Q: What does DD-PBE0 on HSE06 geometries give for Rh(Zr) in m-ZrO2 (charge +2, spin 3/2, about C1 symmetry) (remark: a lower, rearranged state exists)?
A: The total spin population on the O atoms is 1.91 electrons, the total spin population on the Rh atoms is 1.12 electrons and the total spin population on the Zr atoms is -0.03 electrons.

Q: What does PBEsol on HSE06 geometries give for an Al(Si)-B(Si) pair in 3C-SiC (3C polytype, charge -1, spin 1/2, about Cs symmetry, nucleus: Si with 4 C at 1.88 to 1.90 Å, 1.89 Å from the atom with the most spin, mean of 2 alike) (remark: the isotropic part lacks core polarization)?
A: The ²⁹Si a_iso is 12.6 MHz and the ²⁹Si anisotropic HFCC A_aniso (A∥ = A_iso + 2A_aniso) is -0.57 MHz.

Q: What does HSE06 on r2SCAN geometries give for Ar_i at the undissociated 60° dislocation core in Si in No. 227 (Burgers vector 1/2⟨110⟩, line along ⟨110⟩, glide plane (111), core structure: glide set, with a 5/7 ring and its core atoms paired along the line, one defect per 15.4 Å of line) (remark: the same calculation in r2SCAN missed its lab check)?
A: The defect–dislocation interaction energy, attraction counted as positive, Fermi energy 0.23 eV above the valence band edge is 4.65 eV and the defect–dislocation interaction energy, attraction counted as positive, Fermi energy 0.73 eV above the valence band edge is 4.70 eV.

Task: estimate the r2SCAN on HSE06 geometries result for a Lu(Hf)-Nb(Hf) pair in baddeleyite-type HfO2 (charge +1, spin 1/2, about C1 symmetry, nucleus: O with 3 Hf at 2.06 to 2.16 Å, 2.65 Å from the atom with the most spin).
Answer: local spin population from Voronoi analysis 0.092 electrons

Task: estimate the HSE06 on r2SCAN geometries result for In2O3 (Ia-3) with Ce on 6.25% of the In sites (1.9×10²¹ cm⁻³) (periodic array of neutral dopants, site beside 6 O, at the undoped r2SCAN lattice, site symmetry 2, no spin-orbit coupling) (remark: not checked against measurements; another form is close in energy, and other methods may prefer it; dopant states pin the Fermi level, so the carrier count is an estimate).
Answer: Ce share of the CB edge 0.7 % and minority-spin CBM minus majority-spin CBM 0.007 eV

Task: estimate the r2SCAN+rVV10 result for a freestanding (010)-oriented Hf0.5Zr0.5O2 thin film 6 cation layers thick, cut from the ferroelectric orthorhombic Pca2_1 phase (polar axis c, Hf and Zr in alternate planes, 2×1 cell, bare, doped with 2 La for Hf and 1 O vacancy per 53 Å² cell, dopants in the middle layers) (remark: not checked against measurements; the doped film is only metastable).
Answer: La doping energy ΔE with uptake of La2O3 (hexagonal) and release of HfO2 (monoclinic) 0.080 eV per La and vacuum-level step change abs(ΔE_vac(doped) − ΔE_vac(undoped)) 0.67 eV

Task: estimate the PBEsol on HSE06 geometries result for a Si(N)-Ti(Si) pair in beta-Si3N4 in No. 176 (charge +2, spin 3/2, on the N site with 3 Si at a mean 1.74 Å, about Cs symmetry, nucleus: Si with 4 N at 1.72 to 1.79 Å, 3.5 Å from the atom with the most spin, mean of 2 alike) (remark: the ground state is unsure; the isotropic part lacks core polarization).
Answer: ²⁹Si a_iso -6.74 MHz and ²⁹Si anisotropic HFCC A_aniso (A∥ = A_iso + 2A_aniso) -0.49 MHz

Task: estimate the ωB97M-V/SMD//B3LYP-D4 result for hydrolytic cleavage of the tantalum–oxygen bond of the Ta2O5 model compound TaO(OH)2-OTaO(OH)2 by H2O in an aqueous medium (no further explicit waters, etchant at 1 mol/L, hydrolysis) (remark: this method missed its lab check; the metal has fewer neighbors than in many solids, so may react far more easily than its film; the metal may hold too few waters; ωB97M-V's barriers on metals are below measured ones; forms with a further bridge, which can be much lower, were left out).
Answer: gas-phase electronic contribution to the activation free energy at 25 °C 29.5 kJ/mol, solvation part of ΔG_act (continuum model, T = 25 °C) 17.6 kJ/mol, ZPE contribution to ΔG‡ at 25 °C -1.8 kJ/mol, thermal enthalpy term in the activation free energy at 25 °C -2.7 kJ/mol and entropy term (-TΔS) of the free energy barrier at 25 °C 4.7 kJ/mol

Q: What does rev-vdW-DF2 give for Cl loss from NiCl2* to give NiCl* and Cl* on the Si-terminated (111) facet of NiSi2 already carrying 15.6 Ni adatoms per nm² (1.15 nm² cell) (remark: this method puts whole depositions too far uphill)?
A: The reaction energy relative to isolated adsorbed species, without coadsorbate interactions is 0.33 eV.

Q: What does binary-encounter-Bethe (BEB) theory on G0W0 levels//ωB97X-D3(BJ) give for gaseous Ru(CO)3(tBu-dad) (name: tricarbonyl(1,4-di-tert-butyl-1,4-diazabutadiene)ruthenium) (remark: not checked against measurements)?
A: The total electron impact ionisation cross-section at 8 eV is 0.574 Å², the total electron impact ionisation cross-section at 10 eV is 1.64 Å², the total electron impact ionisation cross-section at 12 eV is 3.24 Å², the total electron impact ionisation cross-section at 15 eV is 7.42 Å², the total electron impact ionisation cross-section at 20 eV is 17.6 Å² and the total electron impact ionisation cross-section at 30 eV is 32.7 Å².

Task: estimate the rev-vdW-DF2 result for the band of the Si-O stretch of OH bonded to Si (the higher in wavenumber of 2 such; 2 modes per cell) at the reacting site after the step O-H* + SiMe3(NC4H8) → O-SiMe2(NC4H8)* + CH4 on amorphous SiO2 surface carrying 4.1 × 10¹⁴ OH/cm² (1.5 nm² cell) (remark: one small patch, and a learned potential made the glass; the product may have lower forms).
Answer: average length of the stretching bonds 1.617 Å

Q: What does harmonic transition-state theory on rev-vdW-DF2 give for the reaction AlH(N(CH3)2)2* → Al(N(CH3)2)2* + H* on Al/Ru-terminated RuAl(110) (remark: this method missed its lab check on barriers)?
A: The log10(kf/s⁻¹) at 200 °C is 10.9, the log10(kf/s⁻¹) at 300 °C is 11.3, the log10(kf/s⁻¹) at 400 °C is 11.6 and the log₁₀ of the surface reaction probability per collision from the gas phase at 300 °C is 0.0.

Q: What does binary-encounter-Bethe (BEB) theory on G0W0 levels//ωB97X-D3(BJ) give for gaseous AsF3 (name: arsenic trifluoride) (remark: not checked against measurements)?
A: The energy of the electron-impact ionisation cross-section maximum is 106 eV.

Q: What does r2SCAN-D4/SMD//B3LYP-D4 give for the aqueous cleavage of the Si-C bond of SiF3-CF3 (a cluster model of a low-k film, as made or after a plasma) by HF2⁻ (3 further explicit waters, etchant at 1 mol/L, associative path) (remark: this method missed its lab check; the change with temperature is unreliable)?
A: The per-bond log10 TST rate (rate in s⁻¹) for 1 M etchant at T = 80 °C is -2.4.

Q: What does optB88-vdW//rev-vdW-DF2 give for HI on Mo(110) precovered with 1.7 ethylbenzene molecules per nm² (1.75 nm² cell, PhEt: ethylbenzene) (remark: the same calculation in rev-vdW-DF2 missed its lab check on clean surfaces; the search may have missed a lower arrangement of the layer)?
A: The energy of adsorption (negative = exothermic) is -0.86 eV.

Q: What does r2SCAN+rVV10 give for polar o-ZrO2 with 6.25% of the cations replaced by Ca and 3.12% of the O sites left vacant as compensation ((001) film at +2% biaxial strain, one quasi-random Zr30Ca2O62 cell) (remark: not checked against measurements; the polar phase is strongly distorted)?
A: The calculated VBM–CBM gap (counting any defect levels) is 4.1 eV.

Task: estimate the HSE06 hybrid DFT result for an Al(In)-Mo(In) pair in bixbyite In2O3 (charge +1, spin 1, on the In site with 6 O at a mean 2.18 Å and the In site with 6 O at a mean 2.19 Å, about C1 symmetry, nucleus: In with 6 O at 2.11 to 2.28 Å, 3.37 Å from the atom with the most spin) (remark: the isotropic part lacks core polarization).
Answer: principal ¹¹⁵In hyperfine coupling constant of smallest magnitude 68.5 MHz, ¹¹⁵In A-tensor principal component (middle in magnitude) 68.6 MHz and largest-magnitude principal value of the ¹¹⁵In hyperfine tensor 72.0 MHz

Task: estimate the r2SCAN meta-GGA result for Ga(Mo) in Mo3Si in No. 223 (remark: not checked against measurements).
Answer: solution energy of Ga relative to bulk Ga and bulk Mo 1.80 eV

Q: What does r2SCAN ΔSCF on r2SCAN+rVV10 geometries give for a surface O atom (bonded to 2 Zn, and to In of the adsorbate; 0.2 Å above the adsorbate-free surface's top heavy atom) beside the adsorbed product of the step O-InEt2* + H2O → O-InEt(OH)* + C2H6 (earlier: InEt3 binds at O-H and loses Et as C2H6) on hydroxylated wurtzite ZnO(0001) surface with 5.6 OH per nm² in bridge sites (coverage 0.92 per nm²) (remark: its lab check passed, but had no case like this; the slab has an unscreened polarization field; the slab's own field lowers the top's lines by roughly 0.2 eV against the substrate's; the product may have lower forms)?
A: The O 1s core-level binding energy (CLBE, from the surface's pre-adsorption vacuum level, aligned to one measured peak) is 532.41 eV, the XPS chemical shift of O 1s from the substrate component is -0.87 eV and the initial-state contribution to the O 1s core-level shift relative to the substrate peak is -0.83 eV.

Q: What does r2SCAN-D4/SMD//B3LYP-D4 give for the aqueous cleavage of the Si-O bond of Si(OH)3-OSi(OH)2F (a cluster model of SiO2) by acid hydrolysis with H3O⁺ (3 further explicit waters, etchant at 1 mol/L, associative path) (remark: this method missed its lab check; a structure keeps a stray imaginary mode; probably too high, as the hydronium must stay beside the bond)?
A: The activation free energy at 25 °C (largest rise from the reactants or any earlier minimum) is 82.4 kJ/mol and the per-bond log10 TST rate (rate in s⁻¹) for 1 M etchant at T = 25 °C is -1.6.

Q: What does transition-state theory with Eckart tunneling on PW6B95-D3(BJ)//ωB97X-D3(BJ) give for the abstraction reaction HfF4 + SiCl3 → HfF3 + SiCl3F in the gas phase (remark: not checked against measurements; part of the path wasn't followed, so the barrier may be higher; strong spin-orbit coupling is left out)?
A: The log₁₀ of the rate coefficient in cm³ molecule⁻¹ s⁻¹ at 100 °C in the high-pressure limit is -16.8, the log₁₀ of the rate coefficient in cm³ molecule⁻¹ s⁻¹ at 200 °C in the high-pressure limit is -16.3, the log₁₀ of the rate coefficient in cm³ molecule⁻¹ s⁻¹ at 300 °C in the high-pressure limit is -16.0 and the log₁₀ of the rate coefficient in cm³ molecule⁻¹ s⁻¹ at 400 °C in the high-pressure limit is -15.8.

Q: What does r2SCAN ΔSCF give for a Si(B)-H(i) pair in h-BN in No. 194 (at the measured lattice, charge 0, atom: Si with 1 H at 1.44 Å and 3 N at 1.68 Å, part of the defect) (remark: such values missed their lab check; the frozen core may make Si's shifts 10 to 20% too large)?
A: The Si 2p core-level binding energy shift relative to substitutional Si on the B site in charge state +1 is -2.19 eV, the initial-state component of the Si 2p XPS chemical shift, referenced to silicon substituting for boron in the +1 charge state is -2.29 eV and the Si 2p XPS shift due to final-state effects (referenced to silicon substituting for boron in the +1 charge state) is 0.10 eV.

Task: estimate the rev-vdW-DF2//r2SCAN+rVV10 result for the reaction O(g) → O(surface) on initially bare Nb(110), after adsorbing 26.1 O per nm² (0.92 nm² cell) (remark: r2SCAN+rVV10 missed its lab check; a rebuilt layer, which a real surface needn't reach).
Answer: cumulative average reaction energy up to this coverage, starting from zero -7.51 eV

Q: What does LAK on r2SCAN geometries give for iodine-doped ZnSe (F-43m) with a dopant concentration of 6.9×10²⁰ atoms/cm³ (3.12% of the selenium replaced) (periodic array of neutral dopants, at the undoped r2SCAN lattice, no spin-orbit coupling) (remark: not checked against measurements)?
A: The VBM energy of the doped crystal relative to the pristine VBM, after alignment at the host cores is -0.047 eV, the valence-band-edge spectral weight after doping is 98 %, the I contribution to the valence band maximum is 1.5 %, the conduction-band shift ΔEc relative to the undoped crystal, aligned at the host cores is -0.022 eV, the Bloch character retained by the conduction band edge is 99 % and the I share of the CB edge is 0.9 %.